Formula  Symmetry  Case  measured  Theory  Remark  Surface energy per unit area [J m-2]
tellurium-I  -  (0001) facet, 10.0 Å thick film  -  MACE-MPA-0 (machine-learned potential)  doubtful  0.26
PbSnS2  C2/m  (100) surface, 20.6 Å film  -  r²SCAN+rVV10  doubtful: it includes the strain energy of another functional's geometry  0.39
K  Im-3m  (001) surface, 13.0 Å film  K (bcc, Im-3m): mean surface energy = 0.149 J/m²  r²SCAN  -  0.12
InGaN2  Pmc21  (010) surface, 17.5 Å film  -  GGA-PBEsol  -  1.56
brookite (titanium dioxide)  -  (010) facet, 4.6 Å thick film  TiO2 (brookite, Pbca): mean surface energy = 1 J/m² (calorimetry)  GGA-PBEsol  doubtful: it includes the strain energy of another functional's geometry  0.73
HgMgSeTe  P3m1, No. 156  (11-20) facet, 8.9 Å thick film  -  PET-MAD-S 1.6 (machine-learned potential)  -  0.25
Ta2TiVC4  C2/m  (010) surface, 7.7 Å film  -  GGA-PBEsol  -  3.67
C2TaZr  R-3m, No. 166  (10-10) facet, 5.6 Å thick film  -  SevenNet-0 (machine-learned potential)  -  3.37
gallium phosphide  -  (110) facet, 7.8 Å thick film  surface energy = 1.5 J/m² (single crystal, (110) face, indentation bend fracture)  GGA-PBE  -  0.74
Ru2Si3WZr3  Amm2, No. 38  (010) facet, 11.9 Å thick film  -  BLYP  doubtful: it includes the strain energy of another functional's geometry  1.98
MgSnN2  P-6m2  (11-20) surface, 3.7 Å film  -  SevenNet-0 (machine-learned potential)  -  1.15
LaY  P6_3/mmc, No. 194  (10-10) facet, 9.6 Å thick film  -  PET-OMAD-S (machine-learned potential)  -  0.67
HfZrN2  P-6m2  (11-20) surface, 6.3 Å film  -  SevenNet-l3i5 (machine-learned potential)  -  1.97
AgH3Li  R3c, No. 161  (11-20) facet, 5.0 Å thick film  -  MACE-MPA-0 (machine-learned potential)  -  0.24
HSnV  P-6m2, No. 187  (11-20) facet, 6.5 Å thick film  -  MACE-MPA-0 (machine-learned potential)  -  0.96
FePtSi2  P2_1, No. 4  (001) facet, 9.4 Å thick film  -  rev-vdW-DF2  doubtful: it includes the strain energy of another functional's geometry  1.80
zinc-blende gallium nitride  F-43m, No. 216  (110) facet, 8.0 Å thick film  -  GGA-PBEsol  -  1.95
ordered InP0.5As0.5  R3m, No. 160  (11-20) facet, 8.5 Å thick film  -  PBEsol+D3  doubtful: it includes the strain energy of another functional's geometry  0.74
B1 niobium carbide  -  (001) facet, 13.4 Å thick film  NbC (Fm-3m): mean surface energy = 2.35 J/m²  GGA-PBE  -  1.37
InGaAlSb3  Imm2  (010) surface, 4.4 Å film  -  GGA-PBEsol  -  0.45
HgCd  R-3m  (11-20) surface, 10.6 Å film  -  SevenNet-0 (machine-learned potential)  -  0.21
Ge2Si2TiW  C2, No. 5  (100) facet, 8.3 Å thick film  -  GGA-PBEsol  -  1.74
MgNi2P  Pnma, No. 62  (100) facet, 12.8 Å thick film  -  r²SCAN  doubtful: it includes the strain energy of another functional's geometry  1.54
AgLi2P  P6_3/mmc, No. 194  (0001) facet, 19.0 Å thick film  -  revPBE  doubtful: it includes the strain energy of another functional's geometry  0.37
wurtzite cadmium selenide  -  (11-20) facet, 6.5 Å thick film  -  BLYP+D3(BJ)  -  0.56
AgAl2Ti  P4/mmm, No. 123  (110) facet, 4.1 Å thick film  -  r²SCAN+D3(BJ)-ATM  -  1.60
CoNiSi4  R-3m  (11-20) surface, 3.8 Å film  -  SevenNet-l3i5 (machine-learned potential)  -  1.51
γ-CuTi  -  (001) facet, 5.8 Å thick film  -  PET-OMat-S (machine-learned potential)  -  2.42
CoSi3Th  I4mm, No. 107  (100) facet, 10.3 Å thick film  -  GGA-PBEsol  -  1.58
CdIn3  P63/mmc  (0001) surface, 8.1 Å film  -  PET-OMat-S (machine-learned potential)  -  0.23
stumpflite (PtSb)  -  (10-10) facet, 14.6 Å thick film  -  vdW-DF-C09  doubtful: it includes the strain energy of another functional's geometry  0.97
HfN3Ti2  P-3m1, No. 164  (10-10) facet, 10.6 Å thick film  -  MACE-MPA-0 (machine-learned potential)  -  2.53